DFT results

Task: estimate the rev-vdW-DF2 result for the reaction Ni(CO)₄* → Ni(CO)₃* + CO* on Al/Ni-terminated NiAl(110) precovered with 4.3 C₂H₅ per nm² (0.94 nm² cell) (remark: the layer rearranges into a higher form than its reference, and a lower one may exist).
Answer: Ni-C separation at the saddle point for the dissociating bond 2.37 angstrom, rigid-slab imaginary frequency at the first-order saddle point, given as a positive number 45 cm⁻¹, transition-state net Bader charge of the adsorbate -1.06 e and zero-point energy contribution to the forward activation barrier 0.00 eV

Task: estimate the rev-vdW-DF2 result for the dissociation of adsorbed Ni(CH₂CHCH₂)₂ into adsorbed Ni(CH₂CHCH₂) and CH₂CHCH₂ on the Ni/Si-terminated NiSi(111) surface already bearing 1.7 CH₂CHCH₂ per nm² (1.16 nm² cell) (remark: the layer rearranges into a higher form than its reference, and a lower one may exist).
Answer: Ni-C separation at the saddle point for the dissociating bond 2.78 angstrom, rigid-slab imaginary frequency at the first-order saddle point, given as a positive number 152 cm⁻¹, transition-state net Bader charge of the adsorbate -1.77 e and zero-point energy contribution to the forward activation barrier -0.03 eV